Calculated properties

## bare m-HfO2(-111) surface, surface Hf atom (bonded to 5 O, and to F of the adsorbate; 1.0 Å below the adsorbate-free surface's top heavy atom) beside reacted NF3 (split into NO (with O from the slab, with no bond to the surface) and 3 × F (on Hf)), 0.76 nm⁻² coverage
r2SCAN ΔSCF on r2SCAN+rVV10 geometries results
remark: its lab check passed, but had no case like this; other products may be lower; less sure for a transition metal in a compound
core-level Hf 4f7/2 binding-energy shift (relative to the substrate's own line): 0.52 eV
initial-state part of the Hf 4f7/2 shift (relative to the substrate's own line): 0.34 eV
final-state (screening) part of the Hf 4f7/2 shift (relative to the substrate's own line): 0.18 eV